Computed values

formula & system & method & remark & log10 of the site-normalized net reaction rate in s⁻¹ at 150 °C, with competing channels neglected & log10 of the site-normalized net reaction rate in s⁻¹ at 250 °C, with competing channels neglected & log10 of the site-normalized net reaction rate in s⁻¹ at 350 °C, with competing channels neglected \\
\hline
OH-terminated amorphous HfO2 (6.7 OH nm⁻²) & reaction Hf(NMe2)4 → HfC8H24N4(H)* (in which the surface's O-H bond parts, with what it took from the surface in brackets; Hf(NMe2)4 = tetrakis(dimethylamido)hafnium) at a full inhibitor layer of butyl(dimethylamino)dimethylsilane (bound by SiMe2(nBu)(NMe2) + H* → SiC6H15* + C2H7N; 2.5 per nm²), less one molecule per cell,, 1.19 nm² supercell, gas pressure 10 Pa & transition-state theory on rev-vdW-DF2//r²SCAN+rVV10 & not checked against measurements; one patch of a glass that a learned potential made; the product can fall back, so it assumes a further step that takes 1 s; with estimated vibrations & -7.0 & -9.6 & -11.4 \\